Crystal & System & Theory & Remark & Result \\
\hline
clean Si(001)-2×1, with one Ge atom just under the site & reaction BH3(g) → BH2* + H* (dissociative adsorption) at the two atoms of one dimer (bare Si and bare Si), 2.36 nm² cell & HSE06-D3(BJ)//r2SCAN+rVV10 & not checked against measurements & adsorption energy prior to reaction, negative for binding -2.14 eV; ΔE$_{rxn}$ from the separated reactants to the product -2.09 eV \\
hydroxylated α-cristobalite SiO$_{2}$(101) with 4.9 single silanols per nm² & reaction O-H* + Mo(NtBu)2(NMe2)2 → O-Mo(NtBu)(NHtBu)(NMe2)2* (addition across a double bond), surface supercell of 1.63 nm² & ωB97M-V//r2SCAN+rVV10 & not checked against measurements & adsorption energy prior to reaction, negative for binding -1.15 eV; ΔE$_{rxn}$ from the separated reactants to the product -1.27 eV; E$_{rxn}$ at the most stable site found (product vs. separated reactants) -1.53 eV \\
bare surface of noncrystalline Al$_{2}$O$_{3}$ & etch step HBr(g) → Br (on 1 Al) + H (on 1 O) (HBr splitting its H-Br bond, starting over Al and O), in-plane cell area of 1.11 nm² & r2SCAN+rVV10 & not checked against measurements; one patch of a glass that a learned potential made & pre-reaction adsorption energy (negative = favorable) -0.59 eV; reaction energy ΔE$_{r}$ (product relative to isolated reactants) -2.40 eV \\
β-Si$_{3}$N$_{4}$(0001) bearing 6.0 NH$_{2}$ groups and 6.0 NH groups per nm² & reaction N-H* + AlMe2(OiPr) → N-AlMe(OiPr)* + CH4 (first ligand exchange), surface supercell of 1.50 nm² & RPBE//r2SCAN+rVV10 & not checked against measurements & adsorption energy prior to reaction, negative for binding -0.41 eV; overall reaction energy, from separated reactants to separated products -0.83 eV; reaction energy from separated reactants to separated products, best site found -0.75 eV; energy of the adsorbed products relative to the separated reactants, before desorption -0.64 eV; desorption energy of the gas-phase product -0.19 eV \\
H-covered Si(001)-(2×1) with unrebonded SB step edges, apart from the reacting sites & reaction SiCl4(g) → SiCl3* + Cl* (dissociative adsorption) at two neighbouring atoms of a step's edge (bare Si and bare Si), surface supercell of 4.73 nm² & rev-vdW-DF2//r2SCAN+rVV10 & not checked against measurements & adsorption energy prior to reaction, negative for binding -0.38 eV; ΔE$_{rxn}$ from the separated reactants to the product -2.24 eV \\
stepped 4H-SiC(0001) surface with bilayer steps, H-terminated except at the reaction site & reaction H(g) + CH3* → CH2* + H2(g) (abstraction by a radical) at a surface C atom at a step's edge, C-H at a neighbouring site, 2.62 nm² periodic surface cell & rev-vdW-DF2//r2SCAN+rVV10 & not checked against measurements & adsorption energy prior to reaction, negative for binding -0.07 eV; overall reaction energy, from separated reactants to separated products -0.57 eV; energy of the adsorbed products relative to the separated reactants, before desorption -0.60 eV; desorption energy of the gas-phase product 0.03 eV \\
unmodified anatase TiO$_{2}$(101) & etch step *TiF + HF(g) → *TiF-F + H (on 1 O) (HF splitting its H-F bond; once the site has reacted with 1 HF), cell area 1.16 nm² & HSE06-D3(BJ)//r2SCAN+rVV10 & not checked against measurements & pre-reaction adsorption energy, negative for a bound state -0.71 eV; ΔE from the separated reactants to the product 0.37 eV \\
bare IrO2(110) & etch step NF3(g) → F (on 1 Ir) + NF2 (on 1 Ir) (NF3 breaking its N-F bond), 1.20 nm² cell & rev-vdW-DF2//r2SCAN+rVV10 & not checked against measurements & pre-reaction adsorption energy, negative for a bound state -1.09 eV \\
bare GaN(10-10) & etch step *Ga + *NH2 + HF(g) → *Ga-F + NH3(g) (HF turning NH2 into NH3; once the site has reacted with 2 HF), 0.99 nm² cell & RPBE//r2SCAN+rVV10 & not checked against measurements & pre-reaction adsorption energy (negative = favorable) -0.47 eV; energy of the separated products relative to the separated reactants 1.02 eV; ΔE$_{rxn}$ (separated reactants → separated products, best site found) -0.35 eV; reaction energy before product desorption (relative to isolated reactants) 0.10 eV \\
6-fold site of α-AlF$_{3}$(01-12) & ligand transfer F* + Zn(CH3)2 → CH3* + ZnF(CH3), which hands CH3 to a top Al atom (originally bonded to 6 F), cell area 1.92 nm² & RPBE//r2SCAN+rVV10 & not checked against measurements & pre-reaction adsorption energy, negative for a bound state -0.10 eV; net reaction energy including product desorption, relative to the separated reactants 0.93 eV; ΔE from separated reactants to adsorbed products, prior to desorption 1.90 eV; desorption energy of the volatile product -0.97 eV \\
H-terminated InP(001)-(2×2) & reaction In(CH3)3(g) + H* → In(CH3)2* + CH4(g) (exchange with a surface group; the molecule's C atom bonds to the surface group's H atom, and the rest of the molecule stays on the surface) at a surface P atom, one hydrogen atom per dimer, 1.39 nm² surface cell & HSE06-D3(BJ)//r2SCAN+rVV10 & not checked against measurements & adsorption energy prior to reaction, negative for binding -1.16 eV; overall reaction energy, from separated reactants to separated products -1.84 eV; energy of the adsorbed products relative to the separated reactants, before desorption -1.43 eV \\
TiN(100) surface, no adsorbates or surface termination groups & reaction H2 → H* + H* (dissociative adsorption), surface supercell of 1.16 nm² & r2SCAN+rVV10 & not checked against measurements & adsorption energy prior to reaction, negative for binding -0.17 eV; ΔE$_{rxn}$ from the separated reactants to the product 0.59 eV; E$_{rxn}$ at the most stable site found (product vs. separated reactants) 0.35 eV \\
unmodified (10-10) surface of B4-type (wurtzite) ZnO & ligand transfer O* + COF2 → O-COF* + F*, which hands F to a top Zn atom (originally bonded to 3 O), cell area 1.34 nm² & rev-vdW-DF2//r2SCAN+rVV10 & not checked against measurements & pre-reaction adsorption energy, negative for a bound state -1.19 eV; ΔE from the separated reactants to the product -2.10 eV \\
InF$_{3}$(01-12) & ligand transfer F* + SiCl4 → Cl* + SiFCl3, which hands Cl to a top In atom (originally bonded to 6 F), cell area 1.17 nm² & HSE06-D3(BJ)//r2SCAN+rVV10 & not checked against measurements & pre-reaction adsorption energy, negative for a bound state -0.47 eV; net reaction energy including product desorption, relative to the separated reactants -0.88 eV; ΔE from separated reactants to adsorbed products, prior to desorption -1.09 eV; desorption energy of the volatile product 0.21 eV \\
clean Si$_{0.25}$Ge$_{0.75}$(001)-(2×1) strained to Si (−3.0%) & reaction GeH4(g) → GeH3* + H* (dissociative adsorption) at the two atoms of one dimer (bare Si and bare Si), surface supercell of 2.36 nm² & HSE06-D3(BJ)//r2SCAN+rVV10 & not checked against measurements; one random arrangement of the alloy & adsorption energy prior to reaction, negative for binding -0.53 eV; E$_{rxn}$ at the most stable site found (product vs. separated reactants) -2.38 eV \\
Ge(111), with one Cl on each top Ge atom & etch step (*Ge)3GeCl + H(g) → (*Ge)2GeHCl + *Ge• (H• breaking the Ge-Ge back bond), 1.25 nm² cell & rev-vdW-DF2//r2SCAN+rVV10 & not checked against measurements & pre-reaction adsorption energy, negative for a bound state -0.06 eV \\